According to r2SCAN meta-GGA, WC-type RuB has a net magnetic moment μ of 0.00 μB per atom.
At the r2SCAN+rVV10 level, monoclinic RbTlHfSe3 (No. 11) shows a net magnetic moment μ of 0.00 μB per atom.
According to r2SCAN+rVV10, tetragonal GeO (No. 129) has a net magnetic moment μ of 0.00 μB per atom.
According to r2SCAN meta-GGA, monoclinic SnTaNbO6 (No. 8) has a net magnetic moment μ of 0.00 μB per atom.